First-principles data

| crystal | space group | system | theory | remark | total magnetic moment per atom [Bohr magnetons per atom] |
|---|---|---|---|---|---|
| intermetallic Sc4FeCo3 | - | slab model of the (100) surface, about 9 Å thick ({110} on the underlying cubic axes), with Ru for the outermost Co | DFT-PBEsol | - | 0.2 |
| intermetallic PtNi2 | - | slab model of the (010) surface, about 11 Å thick, with Pd for the outermost Ni | DFT (LDA) | - | 0.5 |
| trigonal intermetallic FeCo4Ni | P3m1 | (11-20) slab, 3.7 Å film | hybrid DFT (HSE06) | doubtful: the cells may differ in a second way, such as a distortion that only some of them made, so their differences needn't come from the stated change | 2.0 |
| monoclinic intermetallic Fe2Pt2Ni3 | C2/m | (100) slab, 8.1 Å film | BEEF-vdW | - | 1.2 |